HfN [P-62m]
functional: DFT-PBEsol
density of states within about 0.4 eV of the Fermi energy: 0.522 states/eV per atom

BiIn₃S₆(010) [P2₁/m], 5.8-Å-thick slab
functional: DFT (r2SCAN)
mean nearest-neighbour distance: 2.448 Å
slab thickness d between the centres of the outermost atoms: 4.391 Å
shortest interatomic distance: 2.338 Å

Hf₄SSe₆Te [P3m1], neutral V_Se defect (site 5 of 6), supercell size: 36 atoms
functional: HSE06+D3(BJ)
density of states within about 0.4 eV of the Fermi energy: 0.265 states/eV per atom

In₃GaTe₄ [Pmmm]
functional: DFT (LDA)
density of states within about 0.4 eV of the Fermi energy: 0.400 states/eV per atom